{"formula": "unpassivated Si(111) surface in the 2×2 adatom–rest-atom structure", "case": "Si atom (bonded to 3 C and N) of intact adsorbed SiMe3(NMe2), coverage 0.65 per nm²", "xc": "r2SCAN ΔSCF on r2SCAN+rVV10 geometries", "remark": "not checked against measurements; the real surface's full reconstruction is left out", "ΔBE(Si 2p3/2) vs. Si bonded to N and 3 C in Me3SiNMe2(g) [eV]": 0.99, "initial-state effect on the silicon 2p3/2 binding-energy shift with respect to Si bound to N and 3 C in gas-phase DMATMS [eV]": 2.36, "final-state part of the Si 2p3/2 XPS binding-energy shift relative to Si bonded to N and 3 C in isolated SiMe3(NMe2) [eV]": -1.37}
{"formula": "bare anatase TiO2(101)", "case": "Si atom (bonded to H and 3 N) of intact adsorbed SiH(NMe2)3, coverage 0.86 per nm²", "xc": "PBEsol ΔSCF on r2SCAN+rVV10 geometries", "remark": "not checked against measurements; at best metastable, as a reacted form is lower", "shift in Si 2p3/2 binding energy relative to Si bonded to H and 3 N in SiH(NMe2)3 gas [eV]": 1.03}
{"formula": "(2×2)-O_fcc/Ir(111) at θ_O = 0.25", "case": "Si atom (in Br2Si; bonded to 2 Br, and to O and Ir of the surface) of reacted SiBr4 (split into Br2Si (on Ir and O) and 2 × Br (on Ir)), coverage 0.98 per nm²", "xc": "PBEsol ΔSCF on r2SCAN+rVV10 geometries", "remark": "not checked against measurements; other products may be lower", "work-function-corrected Si 2p3/2 binding energy shift vs. Si with 4 bonded Br neighbours in SiBr4 vapour (Φ of the adsorbate-free surface added) [eV]": -3.13}
{"formula": "bare NiSi(010), in the setting Pnma, whose b is the shortest axis", "case": "Si atom (bonded to 2 H and 2 N, and to 2 Ni of the surface) of intact adsorbed SiH2(NEt2)2, coverage 0.44 per nm²", "xc": "r2SCAN ΔSCF on r2SCAN+rVV10 geometries", "remark": "not checked against measurements; the thin slab distorts; the surface is metastable, as it has a lower form", "core-level Si 2p3/2 binding-energy shift (relative to Si bonded to 2 H and 2 N in gaseous SiH2(NEt2)2, after adding the adsorbate-free surface's work function) [eV]": -0.33, "initial-state part of the Si 2p3/2 shift (relative to Si bonded to 2 H and 2 N in gaseous SiH2(NEt2)2, after adding the adsorbate-free surface's work function) [eV]": 2.36, "final-state (screening) part of the Si 2p3/2 shift (relative to Si bonded to 2 H and 2 N in gaseous SiH2(NEt2)2, after adding the adsorbate-free surface's work function) [eV]": -2.69}
{"formula": "buckled-dimer Si0.5Ge0.5(100)p(2×2) surface without adsorbates", "case": "Si atom (in Cl3Si; bonded to 3 Cl, and to Ge of the surface) of reacted SiCl4 (split into Cl3Si (on Ge) and Cl (on Si)), coverage 0.82 per nm²", "xc": "r2SCAN ΔSCF on r2SCAN+rVV10 geometries", "remark": "not checked against measurements; one random arrangement of the alloy; other products may be lower", "Si 2p3/2 BE shift from Si with 4 bonded Cl neighbors in SiCl4 vapor [eV]": -2.91, "Si 2p3/2 BE shift, initial-state part (reference: Si bonded to 4 Cl in gas-phase SiCl4) [eV]": -0.77, "Si 2p3/2 final-state shift (screening part only) vs. Si bonded to 4 Cl in SiCl4(g) [eV]": -2.14}
{"formula": "bare, unpassivated (100) MgO", "case": "Si atom (bonded to 3 H and N, and to O of the surface) of intact adsorbed SiH3(NMe2), coverage 0.71 per nm²", "xc": "HSE06 ΔSCF on r2SCAN+rVV10 geometries", "remark": "not checked against measurements", "core-level Si 2p3/2 binding-energy shift (relative to Si bonded to 3 H and N in gaseous SiH3(NMe2)) [eV]": -1.35}
{"formula": "clean monoclinic HfO2(001) surface", "case": "Si atom (bonded to N and 3 C; Si-N 1.75 Å, Si-C 1.86 to 1.88 Å) of intact adsorbed SiMe3(NHSiMe3), coverage 0.95 per nm²", "xc": "PBEsol ΔSCF on r2SCAN+rVV10 geometries", "remark": "not checked against measurements; the surface is metastable, as it has a lower form; at best metastable, as a reacted form is lower; a bond of the surface opens", "Si 2p3/2 BE shift relative to Si bonded to N and 3 C in gaseous SiMe3(NHSiMe3) [eV]": -0.10}
{"formula": "bare, unpassivated (10-10) AlN", "case": "Si atom (in C6H16NSi; bonded to 2 H and N, and to N of the surface) of reacted SiH3(NiPr2) (split into C6H16NSi (on Al and N) and H (on Al)), coverage 1.08 per nm²", "xc": "r2SCAN ΔSCF on r2SCAN+rVV10 geometries", "remark": "not checked against measurements; other products may be lower", "Si 2p3/2 XPS chemical shift vs. the Si atom bonded to 3 H and N in the free SiH3(NiPr2) molecule [eV]": 0.06, "initial-state contribution to the Si 2p3/2 core-level shift relative to Si bonded to 3 H and N in gaseous SiH3(NiPr2) [eV]": 1.47, "final-state effect on the silicon 2p3/2 binding-energy shift relative to silicon bonded to 3 H and N in gas-phase SiH3(NiPr2) [eV]": -1.41}